At the r2SCAN meta-GGA level, hexagonal Laves phase ZrOs2 ((0001) biaxial strain, ε = -1.2%) shows a (0001) out-of-plane strain of 1.179 %.

According to DFT (PBE), Mg3Au (P63/mmc) (-0.8% biaxial strain in the (0001) plane) has a (0001) out-of-plane strain of 0.366 %.

According to rVV10, trigonal ScSnGeSbSe5 (P3m1) ((0001) biaxial strain, ε = +1%) has a (0001) out-of-plane strain of -0.839 %.

At the DFT (PBEsol) level, HfZrTiN3 (P3m1) (-0.5% biaxial strain in the (0001) plane) shows a (0001) out-of-plane strain of 0.433 %.

According to rVV10, trigonal ScGe2GaTe5 (P3m1) ((0001) biaxial strain, ε = -1%) has a (0001) out-of-plane strain of 1.402 %.

At the PBE+D3(BJ) level, hexagonal WMoS2Se2 (P-6m2) ((0001) biaxial strain, ε = -3%) shows a (0001) out-of-plane strain of 1.122 %.

According to PBE+D3(BJ), GePtS2Se2 (P3m1) (+3% biaxial strain in the (0001) plane) has a (0001) out-of-plane strain of -3.842 %.

At the DFT (PBE) level, 2H-zinc monosulfide ((0001) biaxial strain, ε = -2%) shows a (0001) out-of-plane strain of 1.175 %.

According to PBE+D3(BJ), hexagonal MoVS4 (P-6m2) ((0001) biaxial strain, ε = -1.2%) has a (0001) out-of-plane strain of 0.379 %.

At the DFT (PBE) level, trigonal PtNiAl3 (P3m1) ((0001) biaxial strain, ε = +1%) shows a (0001) out-of-plane strain of -0.478 %.

According to DFT (PBEsol), CuAlTe2 (P3m1) (+0.5% biaxial strain in the (0001) plane) has a (0001) out-of-plane strain of -0.281 %.

At the rev-vdW-DF2 level, trigonal PbGe2SnTe5 (P3m1) ((0001) biaxial strain, ε = +3%) shows a (0001) out-of-plane strain of -4.020 %.

According to DFT (PBEsol), rhombohedral Zr2Ti2VN5 (R-3m) ((0001) biaxial strain, ε = -0.8%) has a (0001) out-of-plane strain of 0.684 %.

According to DFT (PBE), rhombohedral magnesium germanium nitride (MgGeN2) (R3m) ((0001) biaxial strain, ε = +2%) has a (0001) out-of-plane strain of -0.722 %.

At the DFT (PBE) level, rhombohedral Hf2Ti3C5 (R-3m) ((0001) biaxial strain, ε = +0.5%) shows a (0001) out-of-plane strain of -0.282 %.

At the DFT (PBE) level, Pt4Pd (R-3m) (+0.8% biaxial strain in the (0001) plane) shows a (0001) out-of-plane strain of -0.887 %.